Simulation summary

4H-SiC, Mo$_{Si}$ defect, 4H polytype, charge 0, spin 1, on the quasi-cubic site of Si, about C3v symmetry, nucleus: C with 4 Si at 1.87 to 1.90 Å, 4.76 Å from the atom with the most spin, mean of 6 alike by DD-PBE0 on HSE06 geometries -> isotropic ¹³C hyperfine coupling a 1.43 MHz, axial ¹³C hyperfine coupling b (A∥ = a + 2b) 0.18 MHz, net spin on the atom (in its Voronoi cell) 0.002 electrons
cubic diamond (C), Li$_{C}$ defect, charge +1, spin 1, about C3v symmetry, nucleus: C with 4 C at 1.53 to 1.55 Å, 2.33 Å from the atom with the most spin, mean of 6 alike by DD-PBE0 on HSE06 geometries (remark: may be spin-contaminated) -> isotropic ¹³C hyperfine coupling a 14.1 MHz, axial ¹³C hyperfine coupling b (A∥ = a + 2b) 2.97 MHz, net spin on the atom (in its Voronoi cell) 0.043 electrons